Within r2SCAN+rVV10, the reaction O-H* + O-Mg(OH)* → (O)2Mg* + H2O (condensation; following O-H* + MgCp2 → O-Mg(C5H5)* + CpH and then O-Mg(C5H5)* + H2O → O-Mg(OH)* + CpH; the grafted Mg is bonded to one O and two OH of the surface) on amorphous SiO2 with a surface OH density of 4.1 nm⁻² (1.45 nm² cell) (remark: one patch of a glass that a learned potential made; the starting surface has a lower form) is found to have an E_HOMO (slab, vs. vacuum, after reaction, any gas product removed) of -7.60 eV, a lowest unoccupied energy level of the product slab with respect to vacuum, without any gaseous by-product of -1.87 eV and a reaction-induced change in the cell's outward surface dipole, with any gaseous byproduct removed, relative to the surface before the step of -0.02 e Å.
Within r2SCAN+rVV10, the etch step Br2(g) → Br (on 1 N and 1 Si) + Br (on 1 Si) (Br2 breaking its Br-Br bond) on bare (0001) surface of β-Si3N4 (1.50 nm² cell) (remark: the surface is metastable, as it has a lower form) is found to have a pre-reaction highest occupied energy level of the slab with respect to vacuum of -6.21 eV, a lowest unoccupied level of the slab relative to the vacuum level before reaction of -3.33 eV and a change in outward dipole moment per cell from the initial surface to the transition state of 0.28 e Å.
Within r2SCAN+rVV10, the reaction N-AlMeCl* + H → N-AlCl* + CH4 (ligand's removal by a hydrogen atom; following N-H* + AlMe2Cl → N-AlMeCl* + CH4; the grafted Al is bonded to one N and one NH2 of the surface) on AlN(10-10) slab whose top Al atoms each carry one NH2 and whose top N atoms each carry one H (0.93 nm² cell) is found to have a vacuum-aligned highest occupied eigenvalue of the initial slab of -5.77 eV, a slab LUMO energy relative to vacuum before the reaction step of -1.58 eV and a change in outward dipole moment per cell from the initial surface to the transition state of -0.38 e Å.
The etch step (*Si)2(*SiH)Si(NH2) + HCl(g) → (*Si)(*SiH)SiCl(NH2) + *SiH (HCl breaking the Si-Si back bond) on Si(100)-(2×1), with one NH2 and one H on each dimer, and every NH2 on the same side of the row (1.18 nm² cell) was studied in r2SCAN+rVV10 (remark: its k-points omit Γ, so the gap may be too wide), where its pre-reaction highest occupied energy level of the slab with respect to vacuum equals -4.53 eV, its lowest unoccupied level of the slab relative to the vacuum level before reaction equals -3.02 eV, its highest occupied eigenvalue of the reacted slab, referenced to the vacuum level, with no gas-phase products present equals -4.66 eV and its vacuum-aligned lowest unoccupied level of the product slab, free of gaseous products equals -3.01 eV.
Within r2SCAN+rVV10, the reaction O-H* + O-Al(iBu)2* → (O)2Al(iBu)* + isobutane (later ligand exchange; following O-H* + Al(iBu)3 → O-Al(iBu)2* + isobutane; the grafted Al is bonded to one O and one OH of the surface) on hydroxylated α-Al2O3(0001) (15.3 bridging OH nm⁻²) (1.37 nm² cell) is found to have a vacuum-aligned highest occupied eigenvalue of the initial slab of -5.14 eV, a slab LUMO energy relative to vacuum before the reaction step of -1.17 eV and a change in outward dipole moment per cell from the initial surface to the transition state of 0.40 e Å.